Computed values

Task: estimate the AM05 result for MnAl12 in Im-3.
Answer: density of states within about 0.4 eV of the Fermi level 0.296 states/eV per atom

Task: estimate the optB88-vdW result for Pd8CuAu in Cmmm.
Answer: density of states within about 0.4 eV of the Fermi level 1.409 states/eV per atom

Q: What does WC give for Sc4TiNbIn6 in I4/mmm?
A: The density of states within about 0.4 eV of the Fermi level is 0.841 states/eV per atom and the largest spin moment on one atom is 0.000 μB.

Task: estimate the r2SCAN+SOC result for Cr3WSb8 in P422 (-3.6% biaxial strain in the (110) plane).
Answer: density of states within about 0.4 eV of the Fermi level 0.508 states/eV per atom, largest spin moment on one atom 3.649 μB and largest orbital moment on one atom, in size 0.042 μB

Task: estimate the AM05 result for Zr2ZnN in C2/m.
Answer: density of states within about 0.4 eV of the Fermi level 0.504 states/eV per atom

Q: What does rVV10 give for FeC2N2SeS in Cm (remark: not the ground state)?
A: The density of states within about 0.4 eV of the Fermi level is 0.455 states/eV per atom, the spin polarisation near the Fermi level is -64.49 %, the shear modulus (Hill average) is 11.38 GPa, the Young's modulus (Hill average) is 29.58 GPa, the highest zone-centre vibration of the computed cell is 2048 cm⁻¹ and the largest spin moment on one atom is 3.207 μB.

Task: estimate the GGA-PBEsol result for PdGaO2 in R-3m.
Answer: density of states within about 0.4 eV of the Fermi level 0.181 states/eV per atom

Task: estimate the r²SCAN result for ZrVB4 in P6/mmm (2 + 2 superlattice).
Answer: density of states within about 0.4 eV of the Fermi level 0.255 states/eV per atom

Q: What does r2SCAN+rVV10 give for FeNiAs in P-62m (remark: not the ground state)?
A: The density of states within about 0.4 eV of the Fermi level is 0.609 states/eV per atom, the spin polarisation near the Fermi level is -28.65 % and the largest spin moment on one atom is 2.862 μB.

Task: estimate the HISS result for W3Mo3Al2C4 in P-3m1.
Answer: density of states within about 0.4 eV of the Fermi level 0.542 states/eV per atom

Task: estimate the GGA-PBEsol result for Al6MoWCo4 in I4/mmm (on the lattice of Ti6MoWCo4).
Answer: density of states within about 0.4 eV of the Fermi level 0.740 states/eV per atom, spin polarisation near the Fermi level 4.66 % and largest spin moment on one atom 0.418 μB

Task: estimate the HSE result for WAl5 in P6322.
Answer: density of states within about 0.4 eV of the Fermi level 0.146 states/eV per atom

Task: estimate the optB86b-vdW result for CaPd3Au2 in Cmmm.
Answer: density of states within about 0.4 eV of the Fermi level 0.571 states/eV per atom

Task: estimate the GGA-PBEsol result for Lu6As2PSb3 in C2/m.
Answer: density of states within about 0.4 eV of the Fermi level 0.188 states/eV per atom, shear modulus (Hill average) 49.66 GPa, Young's modulus (Hill average) 122.8 GPa, Poisson's ratio (Hill average) 0.237, longitudinal speed of sound in a polycrystal 3.959 km/s and transverse speed of sound in a polycrystal 2.325 km/s

Task: estimate the HISS result for CaPd2As2P2 in Immm.
Answer: density of states within about 0.4 eV of the Fermi level 0.103 states/eV per atom and highest zone-centre vibration of the computed cell 462.7 cm⁻¹

Q: What does HISS give for Mg2Sc2Ni in Fmmm?
A: The density of states within about 0.4 eV of the Fermi level is 0.403 states/eV per atom.

Task: estimate the HSE result for indium bismuthide (InBi) in P4/nmm.
Answer: density of states within about 0.4 eV of the Fermi level 0.270 states/eV per atom

Task: estimate the BEEF-vdW result for Pt5Se6Te4 in P3m1 (at 1.5 GPa).
Answer: density of states within about 0.4 eV of the Fermi level 0.358 states/eV per atom

Q: What does GGA-PBEsol give for RuPtNiAl3 in P4mm?
A: The density of states within about 0.4 eV of the Fermi level is 0.320 states/eV per atom.

Task: estimate the r2SCAN+rVV10 result for In2Ga4AsP3Bi2 in C2.
Answer: density of states within about 0.4 eV of the Fermi level 0.075 states/eV per atom

Q: What does SCAN+rVV10 give for TaWNb2S8 in P3m1?
A: The density of states within about 0.4 eV of the Fermi level is 0.504 states/eV per atom.

Task: estimate the r²SCAN result for cadmium diarsenide (CdAs2) in P-3m1.
Answer: density of states within about 0.4 eV of the Fermi level 0.343 states/eV per atom

Task: estimate the HSE result for Mo3WC4 in Cm.
Answer: density of states within about 0.4 eV of the Fermi level 0.380 states/eV per atom, shear modulus (Hill average) 93.05 GPa, Young's modulus (Hill average) 242.7 GPa, highest zone-centre vibration of the computed cell 672.6 cm⁻¹, energy of mixing from WC and MoC in the Cmcm structure -3.543 meV/atom and Poisson's ratio (Hill average) 0.304

Task: estimate the rev-vdW-DF2 result for Hf3NbTa4Ge4 in Amm2.
Answer: density of states within about 0.4 eV of the Fermi level 0.424 states/eV per atom

Q: What does r²SCAN give for W3RuCN in C2?
A: The density of states within about 0.4 eV of the Fermi level is 0.474 states/eV per atom and the highest zone-centre vibration of the computed cell is 766.9 cm⁻¹.

Q: What does MS-B86bl give for iridium diboride (IrB2) in Pmmn?
A: The density of states within about 0.4 eV of the Fermi level is 0.270 states/eV per atom.

Task: estimate the r2SCAN+SOC result for BaCaAu2P2 in C2/m.
Answer: density of states within about 0.4 eV of the Fermi level 0.141 states/eV per atom

Task: estimate the LDA result for W2Ta2S7Se in P3m1.
Answer: density of states within about 0.4 eV of the Fermi level 0.345 states/eV per atom

Task: estimate the AM05 result for MnPt2Ni9 in P-3m1.
Answer: density of states within about 0.4 eV of the Fermi level 1.371 states/eV per atom, spin polarisation near the Fermi level -38.95 % and largest spin moment on one atom 3.449 μB

Q: What does optB88-vdW give for La4PSbBi2 in P2/m?
A: The density of states within about 0.4 eV of the Fermi level is 0.223 states/eV per atom.

Task: estimate the r²SCAN result for Y2Ag2Te in Amm2.
Answer: density of states within about 0.4 eV of the Fermi level 0.795 states/eV per atom

Task: estimate the HSE result for Co2Pt8ZnCd in I4/mmm.
Answer: density of states within about 0.4 eV of the Fermi level 0.361 states/eV per atom, spin polarisation near the Fermi level -4.38 % and largest spin moment on one atom 2.462 μB